Within PBEsol ΔSCF on r²SCAN+rVV10 geometries, a surface W atom (bonded to 10 W, and to C and F of the adsorbate; 0.2 Å above the adsorbate-free surface's top heavy atom; one of 2 alike) beside reacted hexafluorobutadiene (split into 3 × F (on W) and C4F3 (on W)) on bare W(110) surface (coverage 0.88 × 10¹⁴ cm⁻²) (remark: its lab check passed, but had no case like this; other products may be lower) is found to have a core-level W 4f7/2 binding energy (from the Fermi level, calibrated to one measured line) of 31.48 eV and a core-level W 4f7/2 binding-energy shift (relative to the substrate's own line) of 0.09 eV.